Simulation summary

An O atom (neighbours Zn at 1.95 Å (which has 3 O), Ga at 1.97 Å (5 O), Zn at 2.02 Å (5 O), In at 2.26 Å (4 O); H at 2.12 Å; 2.12 Å from the defect) at an O vacancy with one H 3.9 Å away (charge 0; as H on metal; the missing O was bonded to 1 In, 2 Ga and 1 Zn; the metals nearest to the vacant site are In at 2.0 Å, Zn at 2.3 Å, Zn at 2.4 Å, In at 2.6 Å and Zn at 3.5 Å) in a-InGaZnO4 at a low density of 5.24 g/cm³ was studied in HSE06 on r²SCAN geometries (remark: not checked against measurements; a learned potential made the glass; it may ionize in a larger cell; this form is never the stable one in HSE06), where its isotropic ¹⁷O hyperfine coupling equals -86.0 MHz, its principal ¹⁷O hyperfine value (smallest in size) equals -75.0 MHz, its principal ¹⁷O hyperfine value (middle in size) equals -76.0 MHz and its principal ¹⁷O hyperfine value (largest in size) equals -107 MHz.
Within HSE06 on r²SCAN geometries, an O atom (neighbours Ga at 1.90 Å (which has 4 O), In at 2.13 Å (5 O), In at 2.29 Å (6 O); 2.23 Å from the defect) at an O vacancy (charge +1; the missing O was bonded to 2 In and 1 Ga; nearest metals In at 2.0 Å, Ga at 2.0 Å, In at 2.0 Å, In at 3.5 Å and In at 3.9 Å) in indium gallium oxide (amorphous, 2 In per 1 Ga) (remark: not checked against measurements; a learned potential made the glass; the structure isn't a minimum in HSE06; it may ionize in a larger cell; this form is never the stable one in HSE06) is found to have an isotropic ¹⁷O hyperfine coupling of -49.5 MHz, a principal ¹⁷O hyperfine value (smallest in size) of -39.7 MHz, a principal ¹⁷O hyperfine value (middle in size) of -39.9 MHz and a principal ¹⁷O hyperfine value (largest in size) of -69.0 MHz.
An O atom (neighbours Ga at 1.85 Å (which has 3 O), Ga at 1.93 Å (5 O), Zn at 2.10 Å (4 O), Zn at 2.20 Å (4 O); 2.34 Å from the defect) at an O vacancy with one H 2.4 Å away (charge 0; as H on metal; the missing O was bonded to 1 Ga and 3 Zn; the metals nearest to the vacant site are Ga at 1.7 Å, Zn at 2.1 Å, Zn at 2.1 Å, Zn at 2.5 Å and Ga at 3.2 Å) in amorphous Ga-Zn oxide (Ga:Zn = 1:5) was studied in LAK on r²SCAN geometries (remark: not checked against measurements; a learned potential made the glass; this form is never the stable one in HSE06), where its isotropic ¹⁷O hyperfine coupling equals -61.3 MHz, its principal ¹⁷O hyperfine value (smallest in size) equals -48.5 MHz, its principal ¹⁷O hyperfine value (middle in size) equals -48.6 MHz and its principal ¹⁷O hyperfine value (largest in size) equals -86.8 MHz.
An O atom (neighbours Ga at 1.85 Å (which has 4 O), Ga at 1.88 Å (3 O), Ga at 1.90 Å (5 O); 2.54 Å from the defect) at an O vacancy holding one H (charge 0; as H on metal; the missing O was bonded to 4 Ga; nearest metals Ga at 1.9 Å, Ga at 2.1 Å, Ga at 2.5 Å, Ga at 2.5 Å and Ga at 2.6 Å) in indium gallium oxide (amorphous, 1 In per 5 Ga) was studied in HSE06 on r²SCAN geometries (remark: not checked against measurements; a learned potential made the glass; it may ionize in a larger cell; this form is never the stable one in HSE06), where its isotropic ¹⁷O hyperfine coupling equals -90.0 MHz, its principal ¹⁷O hyperfine value (smallest in size) equals -82.0 MHz, its principal ¹⁷O hyperfine value (middle in size) equals -83.0 MHz and its principal ¹⁷O hyperfine value (largest in size) equals -106 MHz.
An O atom (neighbours Zn at 2.00 Å (which has 4 O), In at 2.12 Å (6 O), In at 2.13 Å (3 O), In at 2.25 Å (6 O); 3.93 Å from the defect) at an O vacancy holding one H (charge 0; as H on metal; the missing O was bonded to 2 In and 1 Zn; nearest metals Zn at 1.9 Å, In at 2.1 Å, In at 2.9 Å, In at 3.2 Å and In at 3.4 Å) in indium zinc oxide (amorphous, 1 In per 1 Zn) was studied in LAK on r²SCAN geometries (remark: not checked against measurements; a learned potential made the glass; it may ionize in a larger cell; this form is never the stable one in HSE06), where its isotropic ¹⁷O hyperfine coupling equals -47.7 MHz, its principal ¹⁷O hyperfine value (smallest in size) equals -39.1 MHz, its principal ¹⁷O hyperfine value (middle in size) equals -39.2 MHz and its principal ¹⁷O hyperfine value (largest in size) equals -64.7 MHz.
An O atom (neighbours Ga at 1.88 Å (which has 4 O), Ga at 1.91 Å (3 O), Ga at 1.95 Å (4 O); 2.7 Å from the defect) at an O vacancy holding one H (charge 0; as H on metal; the missing O was bonded to 3 Ga; nearest metals Ga at 1.9 Å, Ga at 2.1 Å, Ga at 2.1 Å, Ga at 3.1 Å and Ga at 3.6 Å) in amorphous Ga2O3 was studied in HSE06 on r²SCAN geometries (remark: not checked against measurements; a learned potential made the glass; this form is never the stable one in HSE06), where its isotropic ¹⁷O hyperfine coupling equals -138 MHz, its principal ¹⁷O hyperfine value (smallest in size) equals -129 MHz, its principal ¹⁷O hyperfine value (middle in size) equals -130 MHz and its principal ¹⁷O hyperfine value (largest in size) equals -155 MHz.
An O atom (neighbours Ga at 1.90 Å (which has 3 O), In at 2.16 Å (6 O), In at 2.20 Å (5 O); 4.43 Å from the defect) at an O vacancy holding one H (charge 0; as H on metal; the missing O was bonded to 1 In and 2 Ga; nearest metals Ga at 1.8 Å, In at 2.1 Å, Ga at 2.8 Å, In at 3.5 Å and Ga at 3.7 Å) in amorphous In-Ga oxide (In:Ga = 1:1) was studied in LAK on r²SCAN geometries (remark: not checked against measurements; a learned potential made the glass; it may ionize in a larger cell; this form is never the stable one in HSE06), where its isotropic ¹⁷O hyperfine coupling equals -63.8 MHz, its principal ¹⁷O hyperfine value (smallest in size) equals -52.1 MHz, its principal ¹⁷O hyperfine value (middle in size) equals -52.3 MHz and its principal ¹⁷O hyperfine value (largest in size) equals -87.0 MHz.
An O atom (neighbours Ga at 1.82 Å (which has 3 O), Zn at 1.92 Å (4 O), Zn at 1.96 Å (4 O); 3.38 Å from the defect) at an O vacancy holding one H (charge 0; as H on metal; the missing O was bonded to 1 Ga and 2 Zn; nearest metals Zn at 1.7 Å, Ga at 1.9 Å, Zn at 2.3 Å, Zn at 3.2 Å and Zn at 3.4 Å) in gallium zinc oxide (amorphous, 1 Ga per 2 Zn) was studied in r2SCAN (remark: not checked against measurements; a learned potential made the glass; it may ionize in a larger cell; this form is never the stable one in HSE06), where its isotropic ¹⁷O hyperfine coupling equals -54.1 MHz, its principal ¹⁷O hyperfine value (smallest in size) equals -40.9 MHz, its principal ¹⁷O hyperfine value (middle in size) equals -41.5 MHz and its principal ¹⁷O hyperfine value (largest in size) equals -80.0 MHz.
Within LAK on r²SCAN geometries, an O atom (neighbours Zn at 1.91 Å (which has 3 O), Zn at 1.94 Å (4 O), Zn at 2.01 Å (4 O), Zn at 2.14 Å (4 O); 3.49 Å from the defect) at an O vacancy holding one H (charge 0; as H on metal; the missing O was bonded to 2 In and 2 Zn; nearest metals In at 2.0 Å, Zn at 2.1 Å, In at 2.2 Å, Zn at 2.2 Å and Zn at 3.5 Å) in amorphous In-Ga-Zn oxide (In:Ga:Zn = 1:1:2) (remark: not checked against measurements; a learned potential made the glass; this form is never the stable one in HSE06) is found to have an isotropic ¹⁷O hyperfine coupling of -25.0 MHz, a principal ¹⁷O hyperfine value (smallest in size) of -18.1 MHz, a principal ¹⁷O hyperfine value (middle in size) of -18.2 MHz and a principal ¹⁷O hyperfine value (largest in size) of -38.7 MHz.